Computed values

With r²SCAN, we obtain for HfPt5Zn4 (P4/mmm) a unscreened plasma energy of free electrons of 5.83 eV, a least unscreened plasma energy over polarisations of 5.01 eV, a lowest plasmon of 19.05 eV, a plasmonic quality −ε1/ε2 at 633 nm of 0.79, a sunlight absorbed by an opaque piece of 34 % and a daylight through a 10 nm film of 35 %.
With r²SCAN, we obtain for AlNi2Y2 (#65) a unscreened plasma energy of free electrons of 4.43 eV, a least unscreened plasma energy over polarisations of 3.00 eV, a lowest plasmon of 13.49 eV, a plasmonic quality −ε1/ε2 at 633 nm of 0.35, a sunlight absorbed by an opaque piece of 39 % and a daylight through a 10 nm film of 27 %.
With r²SCAN, we obtain for Heusler GaHfCo2 a unscreened plasma energy of free electrons of 3.89 eV, a lowest plasmon of 16.46 eV, a sunlight absorbed by an opaque piece of 51 %, a daylight through a 10 nm film of 25 % and a mean interband ε2 from 800 to 2500 nm of 15.
Calculations on Ti8Bi (I4/mmm) with r²SCAN yield a unscreened plasma energy of free electrons of 2.57 eV, a least unscreened plasma energy over polarisations of 2.44 eV, a lowest plasmon of 16.99 eV, a plasmonic quality −ε1/ε2 at 633 nm of 0.09, a sunlight absorbed by an opaque piece of 42 % and a daylight through a 10 nm film of 24 %.
With r²SCAN, we obtain for LaCu3Ga2 (Cmmm) a unscreened plasma energy of free electrons of 5.37 eV, a least unscreened plasma energy over polarisations of 4.99 eV, a lowest plasmon of 13.62 eV, a plasmonic quality −ε1/ε2 at 633 nm of 0.41, a sunlight absorbed by an opaque piece of 38 % and a daylight through a 10 nm film of 28 %.
With r²SCAN, we obtain for Pd2LuEu (#123) a unscreened plasma energy of free electrons of 4.78 eV, a least unscreened plasma energy over polarisations of 4.51 eV, a lowest plasmon of 10.70 eV, a plasmonic quality −ε1/ε2 at 633 nm of 0.53, a sunlight absorbed by an opaque piece of 39 % and a daylight through a 10 nm film of 37 %.
With r²SCAN, we obtain for ErAu (Cmcm) a unscreened plasma energy of free electrons of 4.08 eV, a least unscreened plasma energy over polarisations of 3.78 eV, a lowest plasmon of 13.53 eV, a plasmonic quality −ε1/ε2 at 633 nm of 0.67, a sunlight absorbed by an opaque piece of 35 % and a daylight through a 10 nm film of 33 %.
Calculations on CrPdO4 (#109) with r²SCAN yield a unscreened plasma energy of free electrons of 1.22 eV, a least unscreened plasma energy over polarisations of 1.14 eV, a lowest plasmon of 9.92 eV, a sunlight absorbed by an opaque piece of 66 %, a daylight through a 10 nm film of 52 % and a width of hyperbolic range of 0.00 eV.
Calculations on Ba2PdCuSn4 (Amm2) with r²SCAN yield a unscreened plasma energy of free electrons of 3.91 eV, a least unscreened plasma energy over polarisations of 2.99 eV, a lowest plasmon of 11.38 eV, a sunlight absorbed by an opaque piece of 47 %, a daylight through a 10 nm film of 35 % and a width of hyperbolic range of 0.00 eV.
With r²SCAN, we obtain for fcc Sm a unscreened plasma energy of free electrons of 4.91 eV, a lowest plasmon of 6.80 eV, a plasmonic quality −ε1/ε2 at 633 nm of 0.45, a sunlight absorbed by an opaque piece of 36 %, a daylight through a 10 nm film of 26 % and a mean interband ε2 from 800 to 2500 nm of 35.
Calculations on ZnPdTi2 (#139) with r²SCAN yield a unscreened plasma energy of free electrons of 5.45 eV, a least unscreened plasma energy over polarisations of 5.13 eV, a lowest plasmon of 13.50 eV, a plasmonic quality −ε1/ε2 at 633 nm of 0.13, a sunlight absorbed by an opaque piece of 38 % and a daylight through a 10 nm film of 29 %.
Calculations on Ti3Er2Si4 (#92) with r²SCAN yield a unscreened plasma energy of free electrons of 1.73 eV, a least unscreened plasma energy over polarisations of 1.33 eV, a lowest plasmon of 17.05 eV, a sunlight absorbed by an opaque piece of 50 %, a daylight through a 10 nm film of 27 % and a width of hyperbolic range of 0.00 eV.